Calculations on Ti_Zr-Mg_Zr in m-ZrO2 (charge -1, spin 1/2, about C1 symmetry, nucleus: Zr with 7 O at 2.03 to 2.26 Å, 2.21 Å from the atom with the most spin) with r2SCAN on HSE06 geometries (remark: this charge is never the stable one; the isotropic part lacks core polarization; in a test radical the isotropic part was over 25% off the all-electron value) yield an axial hyperfine parameter b of ⁹¹Zr (defined by A∥ = a + 2b) of 0.56 MHz.